{"formula": "ScSe2", "case": "neutral v_Se defect (3-fold site) in a sheet, supercell size: 36 atoms", "xc": "LDA", "E_vac − E_CBM [eV]": 4.55}
{"formula": "Ba2PtSi", "sg": "Amm2", "case": "Rb substituting for Ba (next to 6 Ba, 3 Pt and 4 Si), 1 in 16", "xc": "r2SCAN+SOC", "DOS near EF (about ±0.4 eV) [states/eV per atom]": 0.543}
{"formula": "(001)-oriented Fe4Pt3Pd2 surface", "sg": "#12", "case": "7.7 Å thin film", "xc": "r2SCAN+SOC", "electron work function [eV]": 4.81}
{"formula": "Nb8Au", "sg": "I4/mmm", "case": "(100) surface, 19.3 Å film", "xc": "HSE06", "theoretical band gap [eV]": 0.00}
{"formula": "WFePt2", "sg": "I4/mmm", "case": "(100) surface, 5.7 Å film", "xc": "r2SCAN", "magnetization M [Bohr magnetons per atom]": 0.76}
{"formula": "Zr3TiVAg", "sg": "I4/mmm", "xc": "LDA", "DOS near EF (about ±0.4 eV) [states/eV per atom]": 1.356, "max. atomic spin moment ms [Bohr magnetons]": 0.000}
{"formula": "(001)-oriented CaIrGaAl surface", "sg": "#12", "case": "21.3 Å thin film", "xc": "PBEsol", "surface energy per unit area [J m⁻²]": 1.20}
{"formula": "Cu2ZnSiSe3Te", "sg": "Cm", "xc": "LDA", "theoretical E_LUMO − E_HOMO [eV]": 0.156}
{"formula": "MgPtPdAg", "sg": "#47", "case": "neutral Mg_Pd defect, supercell size: 32 atoms", "xc": "r2SCAN", "DOS near EF (about ±0.4 eV) [states/eV per atom]": 0.300}
{"formula": "Ba3Sr4", "sg": "#139", "case": "K_Sr defect (next to 6 Ba and 8 Sr), 1 of 20 replaced", "xc": "vdW-DF3-opt2", "DOS near EF (about ±0.4 eV) [states/eV per atom]": 1.461}
{"formula": "Co7Ga", "sg": "#225", "case": "Pb_Ga defect, 1 of 4 replaced", "xc": "PBEsol", "DOS near EF (about ±0.4 eV) [states/eV per atom]": 1.371, "spin polarisation near the Fermi level [%]": -58.01, "net spin magnetic moment per cell [Bohr magnetons]": 39.97, "max. atomic spin moment ms [Bohr magnetons]": 1.615}
{"formula": "Sr2GeAsSb", "sg": "#2", "xc": "HSE06", "DOS near EF (about ±0.4 eV) [states/eV per atom]": 0.081}